Formula  Space group  System  Functional  Remark  Result
ordered Cs0.5K0.5YbP  P4mm, #99  at 300 K  r2SCAN+rVV10  -  frequency ω at which the normalized cumulative κ_L reaches 50% 28 cm-1; frequency ω at which the normalized cumulative κ_L reaches 90% 83 cm-1
Cu3TaTeSe3  R3m, #160  -  r2SCAN  -  maximum Pockels coefficient r_max 1.39 pm/V; maximum n³r 26.7 pm/V; maximum electro-optic figure of merit n³r/ε (ε along the field) 3.61 pm/V
TmNiGe3  Cmmm, #65  -  r2SCAN  -  superconducting critical temperature T_c at μ* = 0.10 without 4f magnetic moments 1.5 K; superconducting critical temperature T_c at μ* = 0.16 without 4f magnetic moments 0.47 K
Ti9SnO20  C2/m, #12  -  r2SCAN  -  high-frequency relative permittivity 6.53; refr. index 2.55; birefringence δ 0.237; electronic zero-frequency reflectivity R(0) 0.191; electronic polarizability 49.2 Å³ per formula unit; highest polar LO phonon frequency 797 cm-1
Ca2HfZrO6  P21/c  holes  r2SCAN + spin-orbit coupling  -  thermoelectric power (TEP) at 600 K with doping of 1e+18 per cubic centimetre 788 μV/K; thermoelectric power (TEP) at 600 K with doping of 1e+19 per cubic centimetre 590 μV/K; thermoelectric power (TEP) at 600 K with doping of 1e+20 per cubic centimetre 394 μV/K; thermoelectric power (TEP) at 600 K with doping of 1e+21 per cubic centimetre 216 μV/K
Cd2OSe  I-42d, #122  at 300 K  r2SCAN  -  frequency ω at which the normalized cumulative κ_L reaches 50% 31 cm-1; frequency ω at which the normalized cumulative κ_L reaches 90% 94 cm-1
C6H12MgO14P2  P-1  electrons  r2SCAN + spin-orbit coupling  -  thermoelectric power (TEP) at 600 K with doping of 1e+18 per cubic centimetre -722 μV/K; thermoelectric power (TEP) at 600 K with doping of 1e+19 per cubic centimetre -523 μV/K; thermoelectric power (TEP) at 600 K with doping of 1e+20 per cubic centimetre -324 μV/K; thermoelectric power (TEP) at 600 K with doping of 1e+21 per cubic centimetre -120 μV/K
PtSeS  P3m1, #156  -  r2SCAN + spin-orbit coupling  The undoped crystal's own electrons and holes change the coefficient by 10 μV/K or more up to 10¹⁸ per cm³ at 300 K, up to 10¹⁹ at 600 K and up to 10²⁰ at 900 K, and the second set's often at heavier doping and lower temperature too. Those values, of which some even have their sign reversed, hang on the gap, and on giving electrons and holes the same relaxation time. r2SCAN usually makes a gap too narrow. HSE06 gives these bands a gap of 0.58 eV  intrinsic Seebeck coefficient at 300 K with DOS scattering -215 μV/K; intrinsic Seebeck coefficient at 600 K with DOS scattering -41 μV/K; intrinsic Seebeck coefficient at 900 K with DOS scattering 14 μV/K